Simulation summary

compound & symmetry & functional & remark & Pugh ratio (K/G) & speed of sound (longitudinal) [km s⁻¹] & transverse acoustic velocity [km s⁻¹] & v$_{m}$ [km s⁻¹] & Debye temperature [K] & theoretical minimum κ$_{L}$ [W/(m K)] \\
\hline
monoclinic SnGaSr$_{2}$N & P2$_{1}$/m & r2SCAN+rVV10 & - & 1.48 & 4.33 & 2.58 & 2.86 & 290 & 0.61 \\
rhombohedral HoRbS$_{2}$ & R$\bar{3}$m & r2SCAN+rVV10 & - & 1.60 & 4.33 & 2.53 & 2.80 & 280 & 0.59 \\
SnV4S8 & F-43m & DFT-r2SCAN & - & 1.56 & 5.38 & 3.16 & 3.50 & 390 & 0.91 \\
orthorhombic Ga$_{5}$ZnIr$_{6}$ & Immm & DFT-r2SCAN & metallic, and in good metals electrons carry most of the heat & 2.55 & 4.88 & 2.47 & 2.77 & 345 & 0.95 \\